Computed values

Within r²SCAN, tetragonal CoTi2Zn(110) surface (space group #123) (4.2 Å slab) is found to have a mean distance to the nearest neighbour of 2.416 Å, a distance between the film's outermost nuclei of 2.184 Å and a shortest distance between two atoms of 2.322 Å.